First-principles data

crystal, space group, case, theory, conduction band minimum below the vacuum level [eV]
ordered In0.5Ga0.5P0.5Sb0.5(11-20) surface, "P3m1, no. 156", 6.3 Å thick layer, DFT (r2SCAN), 4.64